First-principles data

Crystal; Functional; Length of the new boron–oxygen bond in the first reaction product [Å]; Mayer bond order between the newly bonded B and O atoms in the first product; B Hirshfeld charge (first product) [e]; H-C distance (new bond, second product) [Å]; H-C Mayer BO (bond formed, product 2)
reaction of B(CH₃)₂(OH) with H₂O to form B(CH₃)(OH)₂ and CH₄ in the gas phase; ωB97X-D3(BJ); 1.38; 1.41; 0.26; 1.10; 1.00